Simulation summary

harmonic transition-state theory on r2SCAN+rVV10//rev-vdW-DF2 predicts that the elementary step SiCl2N(CH3)2* + * → SiClN(CH3)2* + Cl* on Mo3Si(110) with Si termination (remark: the same calculation in rev-vdW-DF2 missed its lab check on barriers) has a log10(k_1/s⁻¹), forward step, T = 200 °C of 8.0, a log10(k_1/s⁻¹), forward step, T = 300 °C of 8.9, a log10(k_1/s⁻¹), forward step, T = 400 °C of 9.5 and a log10 of the reverse rate constant in s⁻¹ at 300 °C, per site at unit coverages of 9.2.
transition-state theory on rev-vdW-DF2//r2SCAN+rVV10 predicts that the reaction Ru(tmm)(CO)3 → Ru(tmm)(CO)2* + CO* (Ru(tmm)(CO)3 = tricarbonyl(trimethylenemethane)ruthenium) at a full inhibitor layer of ethanol (bound by EtOH → C2H5O* + ½ H2; 4.7 per nm²) on clean copper (111) surface (1.48 nm² slab cell, gas phase at 10 Pa) (remark: not checked against measurements; the inhibitors move aside, over an unknown barrier; the top may be a constrained point on the way into the layer; with estimated vibrations) has an Arrhenius activation energy for reaction from the adsorbed state (250 °C) of 1.46 eV, a log10(k/s⁻¹) from the adsorbed state at 250 °C of -1.0, a log10 of the reverse rate constant in s⁻¹ at 250 °C of 8.2 and a base-10 logarithm of the per-site forward rate in s⁻¹ at 250 °C, assuming no reverse reaction of -12.6.
DFT-r2SCAN predicts that CaPdSn2 (space group Cmcm) (r2SCAN-optimized geometry with lattice parameters a < c < b) has a ballistic-limit conductance per cross-sectional area, current crossing the (111) plane of 0.416 ×10¹⁵ S/m².
HSE06+rVV10 on r2SCAN+rVV10 geometries predicts that lone sodium atom on a free-standing one-layer 1T-SnS2 membrane with two S vacancies, one in each face and as near each other as possible (initial adsorption site, periodic layer of 46 atoms per supercell) has a highest occupied molecular orbital (HOMO) energy with respect to the vacuum on the atom's side of the sheet of -5.22 eV and a lowest unoccupied level relative to vacuum on the atom side of -4.48 eV.
LAK ΔSCF on r2SCAN geometries gives an O atom (neighbours In at 2.12 Å (which has 5 O), In at 2.16 Å (5 O), In at 2.27 Å (5 O), In at 2.34 Å (4 O); 3.14 Å from the defect) at an O vacancy holding one H (charge -1; as H on metal; the missing O was bonded to 4 In; nearest metals Ga at 1.6 Å, In at 2.2 Å, In at 2.3 Å, In at 2.6 Å and In at 3.7 Å) in amorphous In-Ga-O with In:Ga = 3:1 (remark: not checked against measurements; a learned potential made the glass; it may ionize in a larger cell; metals trap two of the electrons, and in HSE06 such forms are almost never as stable as charge +1; without the cell's charged background, about 0.2 eV higher per unit of positive charge) an O 1s XPS binding energy shift vs. the mean over O atoms in the defect-free film of 0.07 eV.
RPBE-D3//r2SCAN+rVV10 predicts that trisilylamine adsorbed on bare Cu2O(111) (coverage 0.81 per nm², reacted: split into Si3NH8 (on Cu and O) and H (on Cu), 1 Si-H bond opened) (remark: not checked against measurements; the surface is metastable, as it has a lower form; other products may be lower) has an adsorption energy of the reacted state relative to the gas-phase molecule (negative if exothermic) of -2.90 eV.
optB88-vdW//r2SCAN+rVV10 gives the reaction Ru(tmm)(CO)3 → C7H5O3Ru* + H* (by C-H scission; Ru(tmm)(CO)3 = tricarbonyl(trimethylenemethane)ruthenium) at a full inhibitor layer of trimethoxy(propyl)silane (bound by Si(nPr)(OMe)3 → SiC5H13O2* + CH2O* + ½ H2; 2.0 per nm²) on clean tungsten (110) surface (slab cell with a surface area of 1.48 nm²) (remark: not checked against measurements; the inhibitors move aside, over an unknown barrier) a reaction energy with the products still adsorbed, referenced to the separated reactants of 0.24 eV.
optB88-vdW//rev-vdW-DF2 gives the reaction RuCp2* → Ru(Cp)* + (Cp)* on Ru(10-15) precovered with 1.8 (Cp) per nm² (1.69 nm² cell) (remark: the same calculation in rev-vdW-DF2 missed its lab check on clean surfaces' barriers; the barrier may be too high, as the path starts above the reactants' lowest state) an activation energy from the adsorbed reactant of 0.61 eV and an E_TS relative to the gas-phase reactant of -1.42 eV.
transition-state theory on RPBE gives C_1 on Co(0001) (remark: the same calculation in r2SCAN+rVV10 missed its lab check on barriers; a lower route may have been missed) a surface-diffusion hop rate per path, lowest-barrier direction, 25 °C of 2.5e+08 s⁻¹, a surface-diffusion hop rate per path, lowest-barrier direction, 100 °C of 2.1e+09 s⁻¹, a surface-diffusion hop rate per path, lowest-barrier direction, 250 °C of 2.5e+10 s⁻¹ and a surface-diffusion hop rate per path, lowest-barrier direction, 400 °C of 9.8e+10 s⁻¹.
DFT-PBEsol predicts that SrAg (space group Pnma) (r²SCAN geometry, b < c < a setting) has a ρ₀λ product along a (constant mean free path approximation) of 20.6 ×10⁻¹⁶ Ω m², a product of bulk resistivity and electron mean free path for current along b, with constant mean free path of 17.6 ×10⁻¹⁶ Ω m², a ρ₀λ product along c (constant mean free path approximation) of 30.8 ×10⁻¹⁶ Ω m² and a ρλ product (constant mean free path, from the direction-averaged conductivity) of 21.8 ×10⁻¹⁶ Ω m².
ωB97X-D3(BJ) predicts that the gas-phase oxidative addition RhCp + NH3 → RhH(NH2)Cp has a d(N–H) of the broken bond in the product of 2.31 Å, a Mayer bond order (MBO) of the cleaved N–H bond in the product of 0.07, an interatomic distance R(Rh-N) of the newly created bond in the product of 1.88 Å, a Rh-N Mayer BO (bond formed, product) of 1.03, an interatomic distance R(Rh-H) of the newly created bond in the product of 1.56 Å and a Rh-H Mayer BO (bond formed, product) of 0.88.
ωB97X-D3(BJ) gives gaseous AsH2(NMe2) (name: (dimethylamino)arsine) a minimum As–H distance between central atom and ligand of 1.519 Å, a maximum centre-to-ligand As–H distance of 1.537 Å, an As–N separation of 1.845 Å, a θ(H–As–H) of 92 °, a narrowest H–As–N angle of 95 ° and a max. bond angle H-As-N of 99 °.
scalar-relativistic r2SCAN gives an isolated pair of neutral C and Bi atoms (lowest electronic state found) a highest occupied molecular orbital (HOMO) energy at r = 0.2 Å of -2.53 eV, a highest occupied molecular orbital (HOMO) energy at r = 0.25 Å of -2.57 eV, a highest occupied molecular orbital (HOMO) energy at r = 0.3 Å of -2.43 eV, a highest occupied molecular orbital (HOMO) energy at r = 0.35 Å of -2.47 eV, a highest occupied molecular orbital (HOMO) energy at r = 0.4 Å of -2.68 eV and a highest occupied molecular orbital (HOMO) energy at r = 0.45 Å of -2.91 eV.
ωB97M-V//r2SCAN+rVV10 gives the reaction Hf(OtBu)4 → Hf(OtBu)3* + OtBu* (Hf(OtBu)4 = tetrakis(tert-butoxo)hafnium) on OH-terminated amorphous Al2O3 (7.2 OH nm⁻²) (slab cell with a surface area of 2.22 nm²) (remark: r2SCAN+rVV10 missed its lab check on barriers; includes a surface proton's move; one patch of a glass that a learned potential made; the saddle may be that of another motion; the slab has a lower form) a transition-state energy relative to the adsorbed state of 0.99 eV.
scalar-relativistic CCSD(T) gives the selenium–lead neutral-atom pair in isolation (CM-frame energies, classical scattering off the repulsive wall of the lowest electronic state found) (remark: not checked against measurements) a momentum-transfer cross section at 100 eV of 5.15 Å², a momentum-transfer cross section at 300 eV of 3.34 Å² and a momentum-transfer cross section at 1000 eV of 1.92 Å².
transition-state theory on rev-vdW-DF2//r2SCAN+rVV10 (no better than guessing on published processes) predicts that the initial uptake of MoO2Cl2 with no inhibitor on bare Ru(0001) versus amorphous HfO2 with 6.7 OH per nm² (precursor at 10 Pa) (remark: this method missed its lab check on sticking probabilities; first steps on ideal surfaces, not a film's selectivity; one patch of a glass that a learned potential made; this approach missed its lab check on selectivity; uptake on Ru(0001) may be too high) has a lg of the substrate-to-substrate uptake rate ratio, Ru(0001) divided by HfO2, T = 250 °C of 0.0, a lg of the substrate-to-substrate uptake rate ratio, Ru(0001) divided by HfO2, T = 400 °C of 0.1 and a lg of the substrate-to-substrate uptake rate ratio, Ru(0001) divided by HfO2, T = 550 °C of 0.4.